First-principles data

When Fe2O5As (C2/c) is calculated with r2SCAN+U, the maximal altermagnetic spin-splitting energy is 0.41 eV and the average altermagnetic spin splitting is 0.088 eV.
We ran r2SCAN+rVV10 on strontium tin arsenide (SrSn2As2) (R-3m) and found that its incompressibility is 48 GPa.
We ran r2SCAN on the (100) surface of Nb6BeSn (Pm-3) and found that its E_surf is 1.96 J/m^2.
When Fr3KPt2BiSb3 (Pmn21) is calculated with r2SCAN+rVV10, the theoretical density is 7.27 g cm⁻³ and the energy above the convex hull of competing phases is 6 meV/atom.